First-principles data

compound; symmetry; functional; result
K3CO3F; R-3c, no. 167; DFT (r2SCAN); "mean atoms-in-molecules (AIM) basin volume for K 18.9 Å³; mean atoms-in-molecules (AIM) basin volume for C 3.8 Å³; mean atoms-in-molecules (AIM) basin volume for O 17.1 Å³; mean atoms-in-molecules (AIM) basin volume for F 16.0 Å³"
Ga4Co3Hf2; Fmmm, no. 69; DFT (r2SCAN); atomic volume 14.5 Å³ per atom
Ti2FeCoRh2Al2; P-4m2; DFT (r2SCAN); "mean net atomic charge of Ti from Bader analysis 1.46 e; mean net atomic charge of Fe from Bader analysis -0.96 e; mean net atomic charge of Co from Bader analysis -0.95 e; mean net atomic charge of Rh from Bader analysis -2.29 e; mean net atomic charge of Al from Bader analysis 1.79 e"
ScFe2Si2; I4/mmm; DFT (r2SCAN); bulk modulus K 133 GPa
Bi2AlBaLi; I-4m2, no. 119; r2SCAN+rVV10; "density-of-states mass of conduction electrons 0.74 m₀; N_c at 300 K 1.6e+19 cm⁻³; CB1–CB2 separation 0.02 eV; effective mass of holes 0.14 m₀; hole DOS mass m_dh 0.54 m₀; N_v at 300 K 9.9e+18 cm⁻³"
ordered Cs0.25Li0.75Cl; Cmcm, no. 63; DFT (r2SCAN); atomic volume 23.1 Å³ per atom
Ba2Fe2O5; C2/c; r2SCAN+U; "bulk/shear modulus ratio 2.35; longitudinal sound velocity 4.82 km s⁻¹; v_t 2.51 km s⁻¹; average sound velocity 2.81 km s⁻¹; Debye temperature T_D 330 K; minimum lattice thermal conductivity 0.85 W/(m K)"
AuY6Se5; C2/m, no. 12; DFT (r2SCAN); "4d-projected local density of states at the Fermi level per eV per yttrium atom 0.47; 5d-projected local density of states at the Fermi level per eV per gold atom 0.063; 4p-projected local density of states at the Fermi level per eV per selenium atom 0.060"
In8IrSc2; P4/mmm, no. 123; DFT (r2SCAN); "hyperbolic spectral bandwidth Δ(ħω) 0.00 eV; interband ε_2 averaged over 800–2500 nm 38"
La2AlRhO6; Fm-3m; DFT (r2SCAN); "La-site V_zz 0.00 ×10²¹ V/m²; Al-site V_zz 0.00 ×10²¹ V/m²; Rh-site V_zz 0.00 ×10²¹ V/m²; O-site V_zz 6.95 ×10²¹ V/m²; EFG asymmetry (O) 0.00; abs(C_Q) for O 4.30 MHz"
CuSc2Sb; Amm2, no. 38; DFT (r2SCAN); "3d-projected local density of states at the Fermi level per eV per scandium atom 1.07; 3d-projected local density of states at the Fermi level per eV per copper atom 0.12; 5s-projected local density of states at the Fermi level per eV per antimony atom 0.006; 5p-projected local density of states at the Fermi level per eV per antimony atom 0.065"
HfMgB4; Immm, no. 71; DFT (r2SCAN); DOS(E_F) 0.19 per eV per atom
PdNa2C2; P-3m1, no. 164; DFT (r2SCAN); "Na-site V_zz 1.14 ×10²¹ V/m²; EFG asymmetry (Na) 0.00; abs(C_Q) for Na 2.87 MHz; frequency of the uppermost Na NQR line 1.44 MHz; C-site V_zz -5.12 ×10²¹ V/m²; EFG asymmetry (C) 0.00"
Ba2Mg7H18; P-1; hybrid DFT (HSE06); "theoretical minimum direct band gap 5.11 eV; bandgap calculated with spin–orbit coupling (SOC) 4.89 eV"
Pb2Na2O3; C2/m, no. 12; r2SCAN+rVV10 shifted to the HSE06 gap; "refractive index extrapolated to infinite wavelength 2.23; high-frequency dielectric constant 4.97; n at 589 nm 2.40; long-wavelength Δn 0.146; Δn at 589 nm 0.184; direct-transition absorption onset at α = 1 × 10⁴ cm⁻¹ 2.73 eV"
PuI2Cl; Immm, no. 71; r2SCAN+rVV10; "effective hole mass in the layer plane 7.9 m₀; hole DOS mass m_dh 4.1 m₀; N_v at 300 K 2e+20 cm⁻³; energy separation to the next valence band of the same spin 0.08 eV; energy offset to the valence-band maximum of the other spin channel 0.99 eV"
ordered NbTe1.5S0.5; P3m1, no. 156; r2SCAN+rVV10; "mean atoms-in-molecules (AIM) basin volume for Nb 15.2 Å³; mean atoms-in-molecules (AIM) basin volume for Te 32.7 Å³; mean atoms-in-molecules (AIM) basin volume for S 25.2 Å³"
Zr2MnRb2Se6; C2/m, no. 12; r2SCAN+rVV10 shifted to the HSE06 gap; "refractive index extrapolated to infinite wavelength 2.58; high-frequency dielectric constant 6.67; n at 589 nm 3.26; long-wavelength Δn 0.369; Δn at 589 nm 1.157; direct-transition absorption onset at α = 1 × 10⁴ cm⁻¹ 1.98 eV"
CaSc3Au4; R-3m; DFT (r2SCAN); bulk modulus K 88 GPa
ordered Ta0.8Nb0.2Se2; R3m, no. 160; hybrid DFT (HSE06); "maximum absolute site-projected moment within Nb spheres 0.60 Bohr magnetons; maximum absolute site-projected moment within Ta spheres 0.46 Bohr magnetons"
AuPtLaSi2; P4/nmm, no. 129; DFT (r2SCAN); "mean atoms-in-molecules (AIM) basin volume for La 20.5 Å³; mean atoms-in-molecules (AIM) basin volume for Pt 24.4 Å³; mean atoms-in-molecules (AIM) basin volume for Au 22.1 Å³; mean atoms-in-molecules (AIM) basin volume for Si 13.7 Å³"
RhAgRbF6; P312, no. 149; DFT (r2SCAN); "2p-projected electron count per F site in the occupied bands 5.6; centroid of the occupied F 2p PDOS (E_VBM = 0) -4.04 eV"
Ti3Ni2Ir2; C2/m; DFT (r2SCAN); bandgap calculated with spin–orbit coupling (SOC) 0.00 eV
Ni7Ca3C2; R-3m, no. 166; DFT (r2SCAN); "bare intraband plasma frequency ħω_p 2.04 eV; lowest plasmon frequency 9.46 eV; plasmonic figure of merit −ε′/ε″ at 633 nm 0.10; solar absorptance at zero transmittance 46 %; visible light transmittance of a 10 nm film 32 %; hyperbolic spectral bandwidth Δ(ħω) 0.00 eV"